Simulation summary

- CuMnS₂ (copper manganese sulfide) (space group R3m): the study of a magnetic slab (r2SCAN) bulk-to-surface increase in magnetic moment Δμ of the most strongly magnetic species -0.13 μB
- shandite Co₃Sn₂S₂: the study of a magnetic slab (r2SCAN) bulk-to-surface increase in magnetic moment Δμ of the most strongly magnetic species -0.42 μB